First-principles data

## pseudolyonsite (Cu3V2O8), (010)-oriented surface, terminated by O (out of CuO) over Cu (out of CuO), O, V, CuO4, V, O and CuO, from the bulk band edges
r²SCAN results
ionization energy: 6.43 eV

## Te4O9 (R-3, #148)
r²SCAN+rVV10 results
exfoliation energy: 31.6 meV/Å²
exfoliation energy: 91 meV/atom
layer ionisation energy: 7.10 eV

## cubic KY3F10, point defect H_i
HSE06 results
transition level above valence band (+1/-1): 6.01 eV
transition level below conduction band (+1/-1): 3.15 eV

## SrY2O4 (Cmcm), Cl on O's site, site 4c at 0 0.45 0.25
r²SCAN with HSE06 band edges results
transition level above valence band (+1/0): 4.67 eV
transition level below conduction band (+1/0): 0.03 eV

## ordered Sr0.5Ca0.5F2 (R-3m, #166), point defect V_F, Wyckoff site 6c, atomic coordinates 0, 0, 0.13
r²SCAN with HSE06 band edges results
unpaired electrons (charge +1): 0.00
unpaired electrons (charge 0): 1
unpaired electrons (charge -1): 0.00

## Ti2AlC MAX phase (P63/mmc, #194), dilute Sb impurity
r²SCAN results
remark: it replaces Al
heat of solution at saturation: -0.66 eV
change of volume: 0.9 Å³ per solute atom

## WMn2B4(011) slab (Immm, #71), terminated by B over B and Mn
r²SCAN results
outer atoms move out from slab middle (B): -0.09 Å

## ordered SiSe0.5S1.5 (Cm, #8), point defect V_S, Wyckoff site 2a, x = 0.89, y = 0, z = 0.1
r²SCAN+rVV10 with HSE06 band edges results
zero phonon line (hole capture at charge -1): 3.19 eV
relaxation energy (hole capture at charge -1): 0.62 eV
mean phonon energy (hole capture at charge -1): 29 meV
lower bound on the Huang Rhys factor (hole capture at charge -1): 21.3
classical barrier to nonradiative capture (hole capture at charge -1): 2.69 eV
emission peak if radiative (hole capture at charge -1): 2.58 eV

## Tl2SiS3 (P-1, #2), point defect V_Si
r²SCAN+rVV10 with HSE06 band edges results
transition level above valence band (+2/+1): 0.31 eV
transition level below conduction band (+2/+1): 2.33 eV
transition level above valence band (+1/0): 0.33 eV
transition level below conduction band (+1/0): 2.31 eV
transition level above valence band (0/-2): 1.33 eV
transition level below conduction band (0/-2): 1.31 eV

## YbAgO2 (R-3m), (01-15) surface, ending in half a plane of Ag over O, from the bulk band edges
r²SCAN results
electron affinity: 4.08 eV

## MnFeGa(110) slab (I4mm, #107), terminated by MnFeGa over MnFeGa
r²SCAN results
tensile surface stress averaged over directions: 1.7 N/m

## SiS2-type BeI2, point defect V_Be, equilibrated with the crystal's decomposition phases
r²SCAN+rVV10 with HSE06 band edges results
formation energy with Fermi level in mid gap: 1.99 eV

## low quartz (SiO2), V_Si–F_O
HSE06 results
transition level above valence band (+1/0): 2.65 eV
transition level below conduction band (+1/0): 5.13 eV
transition level above valence band (0/-1): 3.64 eV
transition level below conduction band (0/-1): 4.15 eV
transition level above valence band (-1/-2): 4.71 eV
transition level below conduction band (-1/-2): 3.07 eV

## Tb2RuB6(041) slab (Pbam, #55), terminated by B over 2 B
r²SCAN results
surface energy: 2.31 J/m²

## β-HgS, dilute Fe impurity
r²SCAN+rVV10 results
remark: it replaces Hg
heat of solution at saturation: 0.53 eV
change of volume: -13.6 Å³ per solute atom
solute moment: 3.4 μB

## InGaZnO4 (P2/m, #10), V_In–Sn_Ga, alloy in an ordered configuration
HSE06 results
remark: the host may rearrange around Sn_Ga–v_In(+1); Sn_Ga–v_In(0) can rearrange into a lower defect; Sn_Ga–v_In can rearrange into a lower defect
metastable transition level above valence band (+1/0): 1.27 eV
metastable transition level below conduction band (+1/0): 1.71 eV